Calculated properties

Task: estimate the transition-state theory on r²SCAN+rVV10 result for the reaction O-H* + O-ZrCl3* → (O)2ZrCl2* + HCl (later ligand exchange; following O-H* + ZrCl4 → O-ZrCl3* + HCl; the grafted Zr is bonded to one O and one OH of the surface) on α-cristobalite SiO2(101) with 4.9 single Si-OH groups per nm² (1.63 nm² cell) (remark: this method missed its lab check on barriers; the products lie above the transition state).
Answer: base-10 logarithm of the barrier-crossing rate constant in s⁻¹ at 100 °C 5.6, base-10 logarithm of the barrier-crossing rate constant in s⁻¹ at 200 °C 7.2, base-10 logarithm of the barrier-crossing rate constant in s⁻¹ at 300 °C 8.2 and base-10 logarithm of the barrier-crossing rate constant in s⁻¹ at 400 °C 8.9